Within r²SCAN with HSE06 band edges, an oxygen monovacancy (V_O) in H-type lanthanum pyrosilicate in P-1 (site 2i at 0.06 0.98 0.15, in the growth that favours it most) (remark: further charges may be stable) is found to have a formation energy (E_F = E_g/2) of 0.99 eV.
Within r²SCAN+rVV10 with HSE06 band edges, a strontium monovacancy (V_Sr) in Sr4SeS3 in C2/m (site 4i at 0.37 0 0.13, in the growth that favours it most) is found to have a formation energy (E_F = E_g/2) of 1.36 eV.
Within r²SCAN with HSE06 band edges, an oxygen interstitial (O_i) in Ba2Sn3O8 in C2/m (in the growth that favours it most) is found to have a formation energy (E_F = E_g/2) of 1.91 eV.
Within r²SCAN with HSE06 band edges, an oxygen monovacancy (V_O) in LiGaSi2O6 clinopyroxene in C2/c (site 8f at 0.13 0.26 0.67, in the growth that favours it most) (remark: further charges may be stable; The perfect crystal gains by a distortion that a defect or a carrier set off in another calculation, so it is probably unstable at 0 K, and these numbers are for the undistorted form) is found to have a formation energy (E_F = E_g/2) of 1.01 eV.
Within r²SCAN with HSE06 band edges, fluorine on the oxygen site (F_O) in lead tetraborate in Pmn21 (site 2a at 0 0.76 0.39, in the growth that favours it most) (remark: further charges may be stable) is found to have a formation energy (E_F = E_g/2) of 0.74 eV.
Within r²SCAN+rVV10 with HSE06 band edges, the lithium interstitial (Li_i) in antifluorite dipotassium telluride (in the growth that favours it most) (remark: further charges may be stable) is found to have a formation energy (E_F = E_g/2) of 0.16 eV.
Interstitial Be in CdBeS2 in Pna21 (in the growth that favours it most) was studied in r²SCAN with HSE06 band edges, where its formation energy (E_F = E_g/2) equals 2.43 eV.
As on Se's site in zinc-blende ZnSe in F-43m (in the growth that favours it most) was studied in r²SCAN with HSE06 band edges (remark: further charges may be stable), where its formation energy (E_F = E_g/2) equals 0.52 eV.